Computed values

KBS2 (R-3c) by HSE06 → calculated smallest valence-to-conduction band separation at the same k-point 3.73 eV
LaAlTeO6 (P312, #149) by HSE06 → calculated electronic band gap 5.47 eV
La4RuPb2 (I-42d, #122) by r2SCAN, from the Fermi surface → average plasma frequency ω_p 1.52 eV
SrSn2Se4 (Ama2, #40) by r2SCAN → magnetization M 0.00 Bohr magnetons per atom
Mn2As (dimanganese arsenide) (P4/nmm, #129) by r2SCAN+rVV10 → formation energy from the elements -0.38 eV atom⁻¹
InAlO2 (I-42d) by HSE06 → calculated electronic band gap 2.22 eV
LaRuIrBe2 (I-4m2, #119) by r2SCAN → formation energy from the elements -0.46 eV atom⁻¹
K3Ta3V2O14 (P31m, #157) by an optimally tuned hybrid (PBE-based, with a spin-orbit correction) → calculated optimally tuned hybrid-functional separation between the lowest direct gap and the fundamental gap 0.56 eV
CaYPS (P4/mmm, #123) by r2SCAN → calculated electronic band gap 0.21 eV
GaCr3O4(OH)4 (R3m, #160) by r2SCAN+rVV10 → V/N 8.6 Å³ per atom
Cd5Zr2S4Cl10 (P-3m1, #164) by HSE06+D3 → calculated smallest valence-to-conduction band separation at the same k-point 2.65 eV, density ρ 4.12 g/cm³, energy above the convex hull of competing phases 23 meV per atom
KRhO2 (R-3m, #166) by r2SCAN → minimum directional electron effective mass 1.10 mₑ, m*_e along the heaviest axis 1.78 mₑ, electron density-of-states effective mass 4.14 mₑ, vertical energy gap from the conduction band edge to the next band up 1.03 eV, closest approach in energy of the next band to the lowest conduction band in the vicinity of the CBM 0.81 eV, m_h* along the lightest direction 5.41 mₑ
CsLiHfSe3 (Cmcm) by r2SCAN → density ρ 5.62 g/cm³, energy above the convex hull of competing phases 6 meV per atom, E_coh 4.27 eV atom⁻¹
K2NiSb2 (Cmcm, #63) by r2SCAN+rVV10 → magnetization M 0.00 Bohr magnetons per atom
2H-copper scandium oxide (P6_3/mmc, #194), temperature: 300 by r2SCAN → phonon thermal conductivity κ_ph in the direction where it is highest, from the Boltzmann equation with r2SCAN at room temperature 28.64 W/(m·K), directionally averaged lattice thermal conductivity κ_l at room temperature for a monoisotopic composition (Peierls–Boltzmann equation, r2SCAN) 23.61 W/(m·K), 4ph scattering rate Γ_4ph normalised by the total rate for heat-carrying modes at room temperature (BTE with r2SCAN force constants) 14 %, phonon mean free path at 50% cumulative lattice thermal conductivity at room temperature (BTE, r2SCAN) 107.1 nm
CaSnS2 (I4_1/amd, #141) by r2SCAN+rVV10 → magnetization M 0.00 Bohr magnetons per atom
Sr2Be5P7 (P-4m2) by r2SCAN → density ρ 3.02 g/cm³, energy above the convex hull of competing phases 196 meV per atom, N(E_F) 0.22 per eV per atom
SrZn2Al2 (I4/mmm, #139) by r2SCAN+rVV10, from the optical spectrum → plasma frequency of the conduction electrons 6.04 eV
LaIr6CuGa9 (I4mm, #107) by a learned potential, at 300 K with vibrations, on a structure that the potential relaxed and DFT didn't → MLIP atomic volume at room temperature with phonon contributions 15.40 Å³ per atom
LaBi2Te2I5 (Pm, #6) by r2SCAN → magnetization M 0.00 Bohr magnetons per atom
Zr2Ta3Al (R-3c, #167) by r2SCAN → formation energy from the elements -0.10 eV atom⁻¹
Y3CdO (Pm-3m, #221) by r2SCAN → r2SCAN resistivity of a square wire of width 8 nm at room temperature 41.2 micro-ohm cm
Gd2SnSe2I4 (P-3m1, #164) by r2SCAN+rVV10 → formation energy from the elements -1.41 eV atom⁻¹
LiAcH3 (Pm-3m, #221) by r2SCAN → density ρ 6.50 g/cm³, E_coh 2.88 eV atom⁻¹, N(E_F) 0.319 per eV per atom
Y2Zr2TcH6 (I4/mmm) by anisotropic Eliashberg theory in r2SCAN → anisotropic Eliashberg T_c (r2SCAN) 0.0 K
Th2PtGe2 (P6_3mc, #186) by r2SCAN → formation energy from the elements -1.06 eV atom⁻¹
RbMg2Bi2 (I4/mmm, #139) by r2SCAN+rVV10 → formation energy from the elements -0.46 eV atom⁻¹
Ca2BN2(N3) (C2/m, #12) by r2SCAN → density ρ 2.18 g/cm³, energy above the convex hull of competing phases 43 meV per atom, E_coh 5.13 eV atom⁻¹
PdPtBi2 (P-3m1, #164) by r2SCAN → r2SCAN resistivity of a square wire of width 8 nm at room temperature 23.4 micro-ohm cm
LaRh2Si2 (I4/mmm) by r2SCAN → intrinsic resistivity at 300 K 23.9 micro-ohm cm
Tl4Al3Ge3O12Cl (P-43n, #218), temperature: 300 by PBEsol → largest eigenvalue of the κ_l tensor at room temperature (Peierls–Boltzmann equation, DFT-PBEsol) 0.87 W/(m·K), average κ_L at room temperature without isotope scattering (PBEsol, phonon BTE) 0.87 W/(m·K), four-phonon scattering fraction for heat-carrying phonons at room temperature (BTE, PBEsol) 14 %, Λ_50 (PBEsol phonon BTE, 300 K) 12.6 nm
LiFeIr2 (P4/mmm, #123) by r2SCAN → largest local moment 3.04 Bohr magnetons, magnetisation μ_0M 0.00 T, spin polarization ratio at the Fermi energy (absolute value) 0.0 %, energy by which FM order is favored over the best competing order -91 meV per magnetic atom